PBE0-D3(BJ) on r2SCAN+rVV10 geometries run on amorphous sp²-BN, reaction B-N + HCl → B-Cl + H-N of one molecule with one B-N bond, for the bond that gave the lowest TS in the search (remark: barely checked against measurements; the glass is a bond-switching model; probably about 0.2 eV too low, to judge by coupled cluster on molecules; the molecule may have easier ways to react) finished: activation barrier (from the molecule's lowest state beside the bond) = 0.05 eV
ωB97M(2) with measured sublimation enthalpies run on reaction MoO2(acac)2(g) + 3 BH3(g) → Mo(s) + 2 CH2CCHCCH(g) + 3 BH2OH(g) + 3 H2O(g), acac: acetylacetonate (remark: the same calculation in ωB97M-V missed its lab check) finished: reaction enthalpy at 298 K = 3.22 eV
r2SCAN+rVV10//rev-vdW-DF2 run on CH2NH2* dissociation into CH2* and NH2* on the Si/Ti-terminated Ti5Si3(0001) surface (remark: not checked against measurements; run without spin, with rev-vdW-DF2's change with spin added; the program warned about an electronic state) finished: reaction energy (each species adsorbed separately) = -0.85 eV
HSE06 run on ordered Hf0.5Zr0.5O2 (P21, no. 4), Na at the Zr position (NaZr), chemically ordered alloy finished: highest stable charge = 1 e, lowest stable charge = -3 e
LAK with a full core hole on r2SCAN geometries run on amorphous ternary oxide containing indium and zinc in a mole ratio of 1 to 1, hydroxyl's O at interstitial H (charge +1) (remark: such values missed their lab check; a learned potential made the glass; some sites aren't minima in HSE06; some sites include a lasting rearrangement of the glass) finished: onset of the O K-edge absorption (where the cross-section reaches 0.25 Mb, with 1 eV broadening, calibrated to ZnO's measured peak, mean over the 6 sites where it's bonded to 1 In and 2 Zn) = 533.50 eV, onset of the O K-edge absorption (where the cross-section reaches 0.25 Mb, with 1 eV broadening, calibrated to ZnO's measured peak, mean over the 4 sites where it's bonded to 3 Zn) = 533.48 eV, centroid of the O K-edge absorption (over 528 to 548 eV, with 1 eV broadening, calibrated to ZnO's measured peak, mean over 28 sites) = 539.34 eV, centroid of the O K-edge absorption (over 528 to 548 eV, with 1 eV broadening, calibrated to ZnO's measured peak, lowest of 28 sites) = 538.74 eV, centroid of the O K-edge absorption (over 528 to 548 eV, with 1 eV broadening, calibrated to ZnO's measured peak, highest of 28 sites) = 539.71 eV, scatter (1σ) of the centroid of the O K-edge absorption (over 28 sites) = 0.24 eV
HSE06 on r2SCAN geometries run on amorphous ternary oxide containing indium and gallium in a mole ratio of 1 to 5, O atom (bonded to 3 Ga at 1.90 to 2.10 Å), melt-quench model no. 5, without defects (remark: such values missed their lab check; a learned potential made the glass) finished: quadrupole coupling C_Q of ¹⁷O = -3.45 MHz
LDA run on terbium-doped tetragonal Hf0.5Zr0.5O2 (space group P42/nmc) with Tb on 18.8% of its cation sites and compensating vacancies on 4.69% of its O sites, stress-free, Hf13Zr13Tb6O61 SQS supercell, one configuration (remark: not checked against measurements; the tetragonal cell is distorted, and is tetragonal only on average; nearer to cubic than to tetragonal) finished: mean optical permittivity = 5.18
LDA run on 3-layer stack of α-In2Se3-type Ga2Se3 (fourfold side down) in AbBcA BcCaB CaAbC stacking, stacking order: bottom → top, anions: uppercase (remark: not checked against measurements; rough, as the gap is nearly or fully closed) finished: mean electrostatic potential at layer 2's atoms minus layer 1's (from the bottom) = -572.3 mV, mean electrostatic potential at layer 3's atoms minus layer 2's (from the bottom) = -498.7 mV